Within HSE06, phi-Mn₃Al₁₀ is found to have a density of states within about 0.4 eV of the Fermi level of 0.348 states/eV per atom, a spin polarisation near the Fermi level of -1.26 % and a largest spin moment on one atom of 3.458 μB.

The neutral Ag_{Pt} defect in ScPt₂Ag (space group I4/mmm) (32-site supercell) was studied in HSE06, where its density of states within about 0.4 eV of the Fermi level equals 0.263 states/eV per atom.

Mg₂Ni₄C (space group I4₁/amd) was studied in r2SCAN, where its density of states within about 0.4 eV of the Fermi level equals 0.501 states/eV per atom.

Within r2SCAN+SOC, the Hf_{Sc} defect in ScCu₅Sn₂ (space group P4/mmm) (sublattice concentration 1/4) is found to have a density of states within about 0.4 eV of the Fermi level of 0.299 states/eV per atom.